DFT results

Lu4ZrN4 (space group C2/m), (101) surface; r²SCAN; E_surf 1.41 J/m²
La₄Be₂Al₂O₁₁ (space group C2), (20-1) facet; r²SCAN; E_surf 1.12 J/m²
skutterudite Sn₃Ir₂Te₃, (10-11) facet; r2SCAN+rVV10 (remark: may be polar); E_surf 1.03 J/m²
K3Na3Bi7Te14 (space group P3m1), (0001) surface; r2SCAN+rVV10; E_surf 0.21 J/m²
TlLaMo₂O₈ (space group I-4), (101) facet; r²SCAN; E_surf 0.50 J/m²
Cd₄ZnO₅ (space group I4/m), (112) facet; r2SCAN+rVV10; E_surf 1.30 J/m²
Nb₂O₅ (niobium(V) oxide) (space group Pmmn), (211) facet; r2SCAN+rVV10; E_surf 0.98 J/m²
As2Se2S (space group Pnma), (301) surface; r2SCAN+D4; E_surf 0.19 J/m²
LuHf2O4N (space group Cmcm), (023) surface; r²SCAN; E_surf 1.37 J/m²
HfRu(CN)₆ (space group Fm-3m), (100) facet; r²SCAN; E_surf 0.67 J/m²
ZnTa2O6 (space group P42/mnm), (103) surface; r²SCAN; E_surf 1.24 J/m²
Cu₁₁Sb₃ (space group Amm2), (051) facet; r²SCAN; E_surf 0.79 J/m²
BaCuGa (space group I4₁md), (110) facet; r²SCAN; E_surf 0.62 J/m²
MgScInS₄ (space group P4₁22), (110) facet; r2SCAN+rVV10; E_surf 0.69 J/m²
Ti₅Nb₄Pt₆B₁₈ (space group R-3m), (0001) facet; r²SCAN; E_surf 1.41 J/m²
Tl₂CuVSe₄ (space group P2/c), (100) facet; r2SCAN+rVV10; E_surf 0.21 J/m²